Computed values

At the DFT (PBEsol) level, neutral cobalt on the silicon site (4-fold site) in cobalt nickel silicide (CoNiSi$_{4}$) [R$\bar{3}$m] (24-atom supercell) shows a mean outward shift of the defect site's first shell of neighbours of 0.040 Å and a largest shift of a host atom of 0.062 Å. At the rVV10 level, the neutral gold vacancy in AuSb$_{2}$GaTe$_{5}$ [P3m1] (36-atom supercell) shows a mean outward shift of the defect site's first shell of neighbours of 0.018 Å and a largest shift of a host atom of 0.196 Å. According to DFT (PBEsol), the neutral magnesium vacancy in cadmium magnesium zinc sulfide (CdMgZn$_{2}$S$_{4}$) [P3m1] (32-atom supercell) has a mean outward shift of the defect site's first shell of neighbours of -0.069 Å and a largest shift of a host atom of 0.078 Å. At the DFT (r2SCAN) level, neutral gallium on the indium site (site 1 of 2) in indium gallium aluminum antimonide (In$_{2}$Ga$_{2}$Al$_{3}$Sb$_{7}$) [Cm] (42-atom supercell) shows a mean outward shift of the defect site's first shell of neighbours of -0.132 Å and a largest shift of a host atom of 0.156 Å. At the DFT (PBEsol) level, a neutral C vacancy (next to 4 Ge) in GeSiC2 [P3m1] (under -1% of biaxial strain in the (0001) plane, 32-atom cell) shows a mean outward shift of the defect site's first shell of neighbours of -0.033 Å and a largest shift of a host atom of 0.049 Å. According to DFT (PBE), the neutral lanthanum vacancy (site 5 of 6) in Mg-La-In compound MgLa$_{6}$In [Cm] (24-atom supercell) has a mean outward shift of the defect site's first shell of neighbours of -0.040 Å and a largest shift of a host atom of 0.187 Å. At the DFT (PBE) level, the neutral silicon vacancy (site 2 of 13) in GeSi$_{13}$ [R3m] (42-atom supercell) shows a mean outward shift of the defect site's first shell of neighbours of -0.254 Å and a largest shift of a host atom of 0.563 Å. According to r2SCAN+D3(BJ), the neutral sulfur vacancy in Hg$_{2}$SO$_{4}$ [P2/c] (28-atom supercell) has a mean outward shift of the defect site's first shell of neighbours of -0.630 Å and a largest shift of a host atom of 1.444 Å. According to DFT-LDA, the neutral zinc vacancy (site 1 of 2) in magnesium cadmium zinc oxide (Mg$_{3}$CdZn$_{2}$O$_{6}$) [P3m1] (36-atom supercell) has a mean outward shift of the defect site's first shell of neighbours of 0.321 Å and a largest shift of a host atom of 0.339 Å. According to DFT (PBE), neutral boron on the arsenic site in wurtzite BAs (36-atom supercell) has a mean outward shift of the defect site's first shell of neighbours of -0.248 Å and a largest shift of a host atom of 0.256 Å. At the DFT (PBEsol) level, the neutral aluminum vacancy (site 2 of 2) in gallium aluminum nitride (Ga$_{2}$AlN$_{3}$) [P3m1] (48-atom supercell) shows a mean outward shift of the defect site's first shell of neighbours of 0.212 Å and a largest shift of a host atom of 0.222 Å. According to DFT (PBEsol), a neutral Pb-on-Ti antisite in tetragonal PbTiO3 [P4mm] (under +2% of biaxial strain in the (001) plane, 40-atom cell) has a mean outward shift of the defect site's first shell of neighbours of 0.134 Å and a largest shift of a host atom of 0.213 Å. According to DFT (r2SCAN), the neutral potassium vacancy in K$_{2}$CaC$_{2}$O$_{6}$ [C2/m] (33-atom supercell) has a mean outward shift of the defect site's first shell of neighbours of 0.128 Å and a largest shift of a host atom of 0.284 Å. At the DFT (PBE) level, a neutral Si vacancy in TiSiO4 [Cmmm] (24-atom cell) shows a mean outward shift of the defect site's first shell of neighbours of 0.239 Å and a largest shift of a host atom of 0.473 Å. At the r2SCAN+D3(BJ) level, the neutral molybdenum vacancy (site 1 of 2) in W$_{2}$Mo$_{2}$S$_{5}$Se$_{3}$ [P3m1] (36-atom supercell) shows a mean outward shift of the defect site's first shell of neighbours of 0.093 Å and a largest shift of a host atom of 0.167 Å. According to DFT (PBE), a neutral Sb-on-Ga antisite (site 3 of 4) in Ga4AlSb5 [Cm] (30-atom cell) has a mean outward shift of the defect site's first shell of neighbours of 0.251 Å and a largest shift of a host atom of 0.274 Å. According to DFT (PBE), a neutral Ge vacancy (site 1 of 3) in Ge3Si13 [Cm] (32-atom cell) has a mean outward shift of the defect site's first shell of neighbours of -0.288 Å and a largest shift of a host atom of 0.412 Å. At the rev-vdW-DF2 level, a neutral W-on-S antisite (next to 3 Mo) in WMoS2Te2 [P3m1] (24-atom cell) shows a mean outward shift of the defect site's first shell of neighbours of -0.126 Å and a largest shift of a host atom of 0.143 Å. At the DFT (r2SCAN) level, a neutral Pd vacancy in C15 Laves phase BaPd2 [Fd-3m] (24-atom cell) shows a mean outward shift of the defect site's first shell of neighbours of 0.036 Å and a largest shift of a host atom of 0.057 Å. At the rev-vdW-DF2 level, the neutral selenium vacancy (site 3 of 3) in PtPdSe$_{3}$S [P2$_{1}$] (24-atom supercell) shows a mean outward shift of the defect site's first shell of neighbours of -0.223 Å and a largest shift of a host atom of 0.660 Å. At the DFT (PBE) level, the neutral cobalt vacancy in delafossite PdCoO$_{2}$ [R$\bar{3}$m] (28-atom supercell) shows a mean outward shift of the defect site's first shell of neighbours of 0.112 Å and a largest shift of a host atom of 0.117 Å. According to DFT (r2SCAN), the neutral nitrogen vacancy in WC-type NbN (36-atom supercell) has a mean outward shift of the defect site's first shell of neighbours of 0.015 Å and a largest shift of a host atom of 0.019 Å. According to PBE+D3(BJ), the neutral titanium vacancy in TiPt$_{2}$S$_{2}$Se$_{4}$ [P3m1] (36-atom supercell) has a mean outward shift of the defect site's first shell of neighbours of 0.043 Å and a largest shift of a host atom of 0.216 Å. At the r2SCAN+rVV10 level, a neutral Se vacancy (site 4 of 7) in SnGe7SSe7 [Pm] (32-atom cell) shows a mean outward shift of the defect site's first shell of neighbours of 0.133 Å and a largest shift of a host atom of 0.932 Å. According to DFT (PBEsol), a neutral O vacancy (next to 4 Mg and 2 Zn) in Mg4ZnO5 [I4/m] (40-atom cell) has a mean outward shift of the defect site's first shell of neighbours of -0.029 Å and a largest shift of a host atom of 0.216 Å. At the DFT-LDA level, neutral mercury on the zinc site (site 2 of 2) in cadmium mercury zinc telluride (CdHg$_{2}$Zn$_{2}$Te$_{5}$) [Cm] (30-atom supercell) shows a mean outward shift of the defect site's first shell of neighbours of 0.153 Å and a largest shift of a host atom of 0.166 Å. At the PBE+D3(BJ) level, a neutral W vacancy (site 3 of 3) in W2S3Te [Imm2] (24-atom cell) shows a mean outward shift of the defect site's first shell of neighbours of 0.020 Å and a largest shift of a host atom of 0.116 Å. At the DFT (PBEsol) level, a neutral Hf-on-Zr antisite in Hf3ZrN4 [Cmmm] (under +0.75% of biaxial strain in the (001) plane ({110} on the underlying cubic axes), 32-atom cell) shows a mean outward shift of the defect site's first shell of neighbours of -0.035 Å and a largest shift of a host atom of 0.037 Å. According to DFT (PBEsol), a neutral Zr vacancy in ZrTiSi2 [P21/m] (32-atom cell) has a mean outward shift of the defect site's first shell of neighbours of -0.105 Å and a largest shift of a host atom of 0.149 Å. At the DFT (r2SCAN) level, the neutral gold vacancy in Au-Tl compound AuTl$_{2}$ [I4/mcm] (24-atom supercell) shows a mean outward shift of the defect site's first shell of neighbours of -0.085 Å and a largest shift of a host atom of 0.088 Å. At the DFT (PBEsol) level, the neutral gallium vacancy (site 1 of 2) in indium gallium aluminum oxide (InGa$_{2}$AlO$_{6}$) [Cm] (30-atom supercell) shows a mean outward shift of the defect site's first shell of neighbours of 0.202 Å and a largest shift of a host atom of 0.487 Å. According to DFT (PBE), neutral titanium on the tungsten site in Ti-W-Cu compound TiWCu [P3m1] (27-atom supercell) has a mean outward shift of the defect site's first shell of neighbours of 0.004 Å and a largest shift of a host atom of 0.068 Å.